transition-state theory on rev-vdW-DF2//r2SCAN+rVV10 run on clean Ru(0001), reaction HfCp(NMe2)3 → Hf(C5H5)(NMe2)2* + NMe2* (HfCp(NMe2)3 = (cyclopentadienyl)tris(dimethylamido)hafnium) at a full inhibitor layer of trimethoxy(propyl)silane (bound by Si(nPr)(OMe)3 → SiC6H15O3* + ½ H2; 1.9 per nm²), 1.57 nm² surface unit cell, gas-phase pressure of 10 Pa (remark: not checked against measurements; a product has no bond to the surface, and might desorb; the inhibitors move aside, over an unknown barrier; the product can fall back, so it assumes a further step that takes 1 s; with estimated vibrations) finished: lg(r_net / s⁻¹) per site, competing pathways excluded, T = 150 °C = -36.9, lg(r_net / s⁻¹) per site, competing pathways excluded, T = 250 °C = -33.8, lg(r_net / s⁻¹) per site, competing pathways excluded, T = 350 °C = -31.6
transition-state theory on optB88-vdW//r2SCAN+rVV10 run on amorphous SiO2 with 4.1 OH per nm², reaction O-[C4H12NSi]* + RuCp2 → O-Ru(C5H5)* + [C4H12NSi]C5H5 (RuCp2 = bis(cyclopentadienyl)ruthenium) at a full inhibitor layer of bis(dimethylamino)dimethylsilane (bound by SiMe2(NMe2)2 + H* → SiC4H12N* + C2H7N; 2.1 per nm²), 1.45 nm² cell, gas at 10 Pa (remark: not checked against measurements; a higher saddle may lie on the way; from a constrained structure, not a true saddle; one patch of a glass that a learned potential made; the slab has a lower form; with estimated vibrations) finished: lg(r_net / s⁻¹) per site, competing pathways excluded, T = 150 °C = -39.0, lg(r_net / s⁻¹) per site, competing pathways excluded, T = 250 °C = -31.7, lg(r_net / s⁻¹) per site, competing pathways excluded, T = 350 °C = -26.7
transition-state theory on ωB97M-V//r2SCAN+rVV10 run on amorphous HfO₂ with 6.7 OH/nm², reaction triazole → C2H2N3* + H* (by N-H scission; triazole = 1,2,4-triazole), 1.19 nm² surface unit cell, gas-phase pressure of 10 Pa (remark: r2SCAN+rVV10 missed its lab check on sticking probabilities; one patch of a glass that a learned potential made; the product can fall back, so it assumes a further step that takes 1 s; with estimated vibrations) finished: lg(r_net / s⁻¹) per site, competing pathways excluded, T = 150 °C = -3.8, lg(r_net / s⁻¹) per site, competing pathways excluded, T = 250 °C = -3.2, lg(r_net / s⁻¹) per site, competing pathways excluded, T = 350 °C = -3.7, lg(r_net / s⁻¹) per site, competing pathways excluded, T = 450 °C = -5.0
transition-state theory on ωB97M-V//r2SCAN+rVV10 run on amorphous Al2O3 with 7.2 OH per nm², reaction O-H* + SiMe2(NMe2)2 → O-SiMe2(NMe2)* + HNMe2 (SiMe2(NMe2)2 = bis(dimethylamino)dimethylsilane), 1.11 nm² cell, gas at 10 Pa (remark: r2SCAN+rVV10 missed its lab check on sticking probabilities; a higher saddle may lie on the way; one patch of a glass that a learned potential made; the slab has a lower form) finished: lg(r_net / s⁻¹) per site, competing pathways excluded, T = 150 °C = 0.4, lg(r_net / s⁻¹) per site, competing pathways excluded, T = 250 °C = -0.6, lg(r_net / s⁻¹) per site, competing pathways excluded, T = 350 °C = -1.3, lg(r_net / s⁻¹) per site, competing pathways excluded, T = 450 °C = -1.9
transition-state theory on optB88-vdW//r2SCAN+rVV10 run on amorphous Si₃N₄ with 4.3×10¹⁴ cm⁻² NH₂ and 4.3×10¹⁴ cm⁻² NH, reaction [C5HF6O2]* + RuO4 → [C5HF6O2]O2RuO2* at a full inhibitor layer of hexafluoroacetylacetone (enol) (bound by Hhfac + NH2* → C5HO2F6* + NH3; 1.7 per nm²), less one molecule per cell,, 1.16 nm² surface unit cell, gas-phase pressure of 10 Pa (remark: not checked against measurements; its edge-sharing tetrahedra may be unusually reactive; one patch of a glass that a learned potential made; the product can fall back, so it assumes a further step that takes 1 s; the slab has a lower form; with estimated vibrations) finished: lg(r_net / s⁻¹) per site, competing pathways excluded, T = 150 °C = 0.5, lg(r_net / s⁻¹) per site, competing pathways excluded, T = 250 °C = -1.7, lg(r_net / s⁻¹) per site, competing pathways excluded, T = 350 °C = -3.5
transition-state theory on optB88-vdW//r2SCAN+rVV10 run on clean W(110), reaction MoO2Cl2 → MoO2Cl2* (between the inhibitors) at a full inhibitor layer of pyridine (bound by pyridine → C5H4N* + ½ H2; 4.7 per nm²), 1.48 nm² surface unit cell, gas-phase pressure of 10 Pa (remark: not checked against measurements; from a constrained structure, not a true saddle; the adsorbed precursor is ionized, so this holds only at about one per cell; the inhibitors move aside, over an unknown barrier; the product can fall back, so it assumes a further step that takes 1 s; the top may be a constrained point on the way into the layer; with estimated vibrations) finished: lg(r_net / s⁻¹) per site, competing pathways excluded, T = 250 °C = -6.2, lg(r_net / s⁻¹) per site, competing pathways excluded, T = 400 °C = -8.0, lg(r_net / s⁻¹) per site, competing pathways excluded, T = 550 °C = -9.1